According to DFT-r2SCAN, AlInCu$_2$Se$_4$ in I$\bar{4}$, tetragonal has a crystallographic density D$_x$ of 5.27 g cm⁻³, an energy relative to the most stable decomposition products of 4 meV atom⁻¹ and a crystal binding energy relative to isolated atoms of 3.64 eV per atom.
At the DFT-r2SCAN level, SnCdAg$_2$Te$_2$Se$_2$ in P1, triclinic shows a crystallographic density D$_x$ of 5.78 g cm⁻³, an energy relative to the most stable decomposition products of 10 meV atom⁻¹ and a crystal binding energy relative to isolated atoms of 2.80 eV per atom.
At the r²SCAN+rVV10 level, Pb$_{11}$BaLi in C2/m, monoclinic (without spin polarization) shows a crystallographic density D$_x$ of 9.95 g cm⁻³, a crystal binding energy relative to isolated atoms of 3.09 eV per atom and a total density of states (TDOS) at E$_F$ of 0.327 per eV per atom.
At the r²SCAN+rVV10 level, BaGe$_7$P$_{12}$ in R$\bar{3}$, rhombohedral shows a crystallographic density D$_x$ of 3.93 g cm⁻³, an energy relative to the most stable decomposition products of -32 meV atom⁻¹ and a crystal binding energy relative to isolated atoms of 3.89 eV per atom.
According to r²SCAN+rVV10, Te$_{17}$Se$_{12}$ in P1, triclinic has a crystallographic density D$_x$ of 5.80 g cm⁻³, an energy relative to the most stable decomposition products of 20 meV atom⁻¹ and a crystal binding energy relative to isolated atoms of 2.58 eV per atom.
According to r²SCAN+rVV10, CdRu$_2$Lu$_3$ in P4/mmm, tetragonal has a crystallographic density D$_x$ of 11.65 g cm⁻³, an energy relative to the most stable decomposition products of -9 meV atom⁻¹, a crystal binding energy relative to isolated atoms of 5.24 eV per atom and a total density of states (TDOS) at E$_F$ of 0.60 per eV per atom.
At the DFT-PBEsol level, Y$_2$Si$_3$O$_3$N$_4$ in P$\bar{4}$2$_1$m, tetragonal shows a crystallographic density D$_x$ of 4.34 g cm⁻³ and an energy relative to the most stable decomposition products of 42 meV atom⁻¹.
According to DFT-r2SCAN, TiZr$_3$As$_4$ in Pm$\bar{3}$m, cubic has a crystallographic density D$_x$ of 6.49 g cm⁻³, an energy relative to the most stable decomposition products of 84 meV atom⁻¹, a crystal binding energy relative to isolated atoms of 5.33 eV per atom and a total density of states (TDOS) at E$_F$ of 0.52 per eV per atom.